Computed values

formula	space group	theory	mean formation energy of a set of vacancies [eV]
Ga1 Sn1 Y2	#11	PBEsol	2.21